Computed values

Within r2SCAN, the Σ59 (7-13)[11-2] symmetric tilt grain boundary in rock-salt ZrN is found to have a d_min(N-N) of 2.81 Å, a min. N-Zr interatomic distance, d_min of 2.13 Å and a d_min(Zr-Zr) of 3.00 Å.

the Σ99 (771)[1-10] symmetric tilt grain boundary in rock-salt TiN was studied in r2SCAN (remark: a lower structure may exist), where its d_min(N-N) equals 2.76 Å, its min. N-Ti interatomic distance, d_min equals 1.97 Å and its d_min(Ti-Ti) equals 2.69 Å.